{"formula": "SrBe2P2", "sg": "I4/mmm", "xc": "PET-OMat-S (machine-learned potential)", "bulk modulus B [GPa]": 65}
{"formula": "KAgTiF6", "sg": "P312", "xc": "BLYP", "bulk modulus B [GPa]": 26}
{"formula": "ZnBi2F8", "sg": "C2/m", "xc": "DFT-PBEsol", "bulk modulus B [GPa]": 68}
{"formula": "ordered Zr0.5Ti0.5As", "sg": "R-3m", "xc": "DFT-PBEsol", "bulk modulus B [GPa]": 128}
{"formula": "W2CoIrNi2Si6", "sg": "Fmm2", "xc": "DFT-PBEsol", "bulk modulus B [GPa]": 184}
{"formula": "ordered Sc0.5In0.5N", "sg": "R-3m", "xc": "DFT-PBEsol", "bulk modulus B [GPa]": 196}
{"formula": "RbLuTe2", "sg": "P6_3/mmc", "xc": "DFT-PBEsol", "bulk modulus B [GPa]": 31}
{"formula": "WRu5Si4", "sg": "P4/mmm", "xc": "DFT-PBEsol", "bulk modulus B [GPa]": 290}
{"formula": "Fe8CoNi3", "sg": "C2/m", "xc": "MEAM (force field)", "bulk modulus B [GPa]": 178}
{"formula": "Na4Au2PBi", "sg": "Amm2", "xc": "HISS", "bulk modulus B [GPa]": 29}
{"formula": "Ti2RhPtZn2", "sg": "P-6m2", "xc": "DFT (r2SCAN)", "bulk modulus B [GPa]": 174}
{"formula": "NiMgZn5", "sg": "P4/mmm", "xc": "MACE-MPA-0 (machine-learned potential)", "bulk modulus B [GPa]": 60}